Simulation summary

Compound, Space group, System, Theory, Remark, Result
monoclinic HfO2, "P21/c, monoclinic", "complex formed by Si replacing Hf and W replacing Hf (SiHf–WHf), charge -2, spin 1, about C1 symmetry, nucleus: O with 1 Si at 1.67 Å, 1 Hf at 2.15 Å and 1 W at 2.15 Å, 2.15 Å from the atom with the most spin", PBEsol on HSE06 geometries, may be spin-contaminated, isotropic ¹⁷O hyperfine coupling a 24.0 MHz; axial ¹⁷O hyperfine coupling b (A∥ = a + 2b) 5.48 MHz; quadrupole coupling eQVzz/h of ¹⁷O -3.43 MHz; net spin on the atom (in its Voronoi cell) 0.028 electrons
amorphous In-Ga-Zn oxide (In:Ga:Zn = 2:1:2), -, "In atom (bonded to 4 O; 3.83 Å from the defect) at an O vacancy holding one H (charge -1; as H on metal; the missing O was bonded to 1 In, 1 Ga and 1 Zn; nearest metals Ga at 1.8 Å, Zn at 1.9 Å, Zn at 2.5 Å, In at 2.7 Å and Ga at 3.6 Å)", HSE06 on r2SCAN geometries, "such values missed their lab check, which had only other elements; a learned potential made the glass; it may ionize in a larger cell; metals trap two of the electrons, and in HSE06 such forms are almost never as stable as charge +1", quadrupole coupling C_Q of ¹¹⁵In 231 MHz